First-principles data

Task: estimate the vdW-DF2 result for the calcium iridium oxide CaIr2O6 [P-31m].
Answer: magnetic moment per atom 0.23 μ_B/atom

Task: estimate the MACE-MPA-0 (machine-learned potential) result for RhZn2Al6 [P-62m].
Answer: bulk modulus B0 87 GPa

Q: What does PBEsol+DMFT give for Ni2LaAsN [Cmcm]?
A: The largest long-lived d-shell local moment in the paramagnetic state is 0.125 Bohr magnetons, the maximum equal-time d-shell moment is 1.057 Bohr magnetons and the mass enhancement factor is 1.417.

Task: estimate the r²SCAN result for VCuPd2 intermetallic [F222].
Answer: magnetic moment per atom 0.41 μ_B/atom